Simulation summary

SnGeMoO6 in P42nm
functional: DFT (r2SCAN)
spacing between the uppermost valence band and the next one of like spin: 0.00 eV

Nb$_{14}$RhSn in #65
functional: DFT (r2SCAN)
width of the photon-energy range with hyperbolic dispersion: 0.00 eV
average imaginary part of the interband relative permittivity (800–2500 nm): 67

Ba$_2$CoTiO$_6$ in #12
functional: r2SCAN+U
per-atom electron population of the occupied Ba(5p) states: 5.9
occupied Ba 5p band centre relative to the VBM: -10.49 eV
per-atom electron population of the occupied Co(3d) states: 6.8
occupied Co 3d band centre relative to the VBM: -4.72 eV
per-atom electron population of the occupied Ti(3d) states: 2.0
occupied Ti 3d band centre relative to the VBM: -2.81 eV

Sc$_2$FeAl in #123
functional: DFT (r2SCAN)
average volume per atom: 18.1 A^3/atom

Tl$_3$MoBr$_7$ in #8
functional: r2SCAN+U+rVV10
formation enthalpy: -0.82 eV/atom

C$_{11}$H$_6$Cl$_2$FN in #2
functional: r2SCAN + spin-orbit coupling
energy separation of the spin-split valence bands: 0.00 meV
valence-band linear Rashba/Dresselhaus spin-splitting coefficient: 0.00 eV Å
magnitude of the conduction-band spin splitting: 0.00 meV
spin-splitting coefficient α for conduction electrons: 0.00 eV Å

SrCa$_2$Cu$_9$ in #166
functional: DFT (r2SCAN)
per-atom electron population of the occupied Cu(3d) states: 9.8
occupied Cu 3d band centre relative to E$_F$: -3.05 eV

ZrNbAl2 in Pnma
functional: DFT (r2SCAN)
bare plasma frequency ω$_{pl}$: 3.02 eV
Fermi-surface rms average of v$_F$: 3.85 ×10⁵ m/s
product of resistivity and mean free path: 21.6 ×10⁻¹⁶ Ω m²
lowest free-carrier plasma energy: 2.22 eV
ħω_p (max): 3.97 eV
ρλ product along the best axis: 12.7 ×10⁻¹⁶ Ω m²

C$_8$H$_{20}$Ga$_2$O$_2$ in #2
functional: r2SCAN+rVV10
valence-band separation E$_{v1}$ − E$_{v2}$: 0.01 eV

Rb$_4$MgCdPb$_2$ in #12
functional: r2SCAN shifted to the HSE06 gap
theoretical onset energy in excess of the band gap E$_g$: 0.44 eV
direct absorption onset at α = 10 μm⁻¹: 1.33 eV
direct absorption coefficient at 589 nm: 71 per μm
ideal solar cell efficiency η (thickness L = 0.5 μm, direct absorption): 1.9 %

BaCu(CO$_3$)$_2$ in #2
functional: r2SCAN+U
per-atom electron population of the occupied O(2p) states: 4.9
occupied O 2p band centre relative to the VBM: -3.27 eV

Ta$_4$Cr$_3$ in #191
functional: DFT (r2SCAN)
unscreened Drude plasma energy: 3.78 eV
smallest principal Drude plasma energy ħω_p: 3.62 eV
energy of the lowest plasmon mode: 22.58 eV
solar absorptivity of the opaque material: 37 %
daylight transmission at 10 nm thickness: 12 %
width of the photon-energy range with hyperbolic dispersion: 0.00 eV

Na$_2$Cu$_2$Si$_4$O$_{11}$ in #2
functional: DFT (r2SCAN)
modulus of rigidity: 34.2 GPa
elastic modulus (E): 86.8 GPa
Poisson coefficient: 0.27
density ρ: 2.92 g cm⁻³
B: 49.5 GPa
elastic anisotropy index Aᵁ: 3.4

Nb2Ni2Al in Cmmm
functional: DFT (r2SCAN)
formation enthalpy: -0.32 eV/atom

V$_5$Mo$_5$Si$_6$ in #38
functional: DFT (r2SCAN)
per-atom electron population of the occupied V(3d) states: 4.0
occupied V 3d band centre relative to E$_F$: -2.19 eV
per-atom electron population of the occupied Mo(4d) states: 5.4
occupied Mo 4d band centre relative to E$_F$: -2.60 eV
per-atom electron population of the occupied Si(3p) states: 2.9
occupied Si 3p band centre relative to E$_F$: -4.06 eV

Cu$_2$NiF$_9$ in #5
functional: r2SCAN+U
max. atomic-sphere spin moment m$_s$: 2.12 μB

Zr$_5$In$_2$Si$_2$ in #64
functional: DFT (r2SCAN)
reflectivity (450 nm): 49 %
reflectivity (550 nm): 50 %
reflectivity (633 nm): 52 %
reflectivity (650 nm): 52 %

Y$_4$AsSe$_3$ in #139
functional: DFT (r2SCAN)
Im ε$_{inter}$ at ħω = 3 eV: 2.5
Im ε$_{inter}$ at ħω = 5 eV: 7.3

Mg$_4$Rh$_3$ in #139
functional: DFT (r2SCAN)
Fermi-level DOS projected onto Rh 4d orbitals (per eV per Rh atom): 0.55

Hf$_2$ZrCo$_9$ in #166
functional: DFT (r2SCAN)
density ρ: 10.3 g cm⁻³

Y$_2$ScCu$_3$ in #123
functional: DFT (r2SCAN)
average volume per atom: 19.4 A^3/atom

K4NiP2S8 in P-1
functional: r2SCAN+rVV10
m$_e$* (DOS): 5.1 m0
electron effective density of states (Nc) at 300 K: 2.9e+20 cm^-3
energy distance from the lowest conduction band to the next: 0.96 eV
effective hole mass: 11 m0
hole density-of-states effective mass: 13 m0
effective density of states in the valence band at 300 K: 1.1e+21 cm^-3

Ca$_6$S$_5$ in #12
functional: r2SCAN+rVV10 shifted to the HSE06 gap
refractive index (589 nm, nearly ⊥ bc plane): 2.16
RI at 589 nm (along b): 2.41
n (λ = 589 nm, E at 5° to c): 2.54

SrMgRh in #189
functional: DFT (r2SCAN)
per-atom electron population of the occupied Rh(4d) states: 9.1
occupied Rh 4d band centre relative to E$_F$: -1.56 eV